First-principles data

Crystal	Symmetry	System	Method	Remark	⁹¹Zr anisotropic hyperfine coupling constant b (A∥ = a + 2b) [MHz]
monoclinic ZrO2	P21/c	Cl on O's site, charge 0, spin 1/2, on the O site with 3 Zr at a mean 2.09 Å, about C1 symmetry, nucleus: Zr with 7 O at 2.06 to 2.30 Å, 3.3 Å from the atom with the most spin	HSE06	hardly checked against measurements for such a metal; the orbital term is left out, and may be large; the isotropic part lacks core polarization	-0.71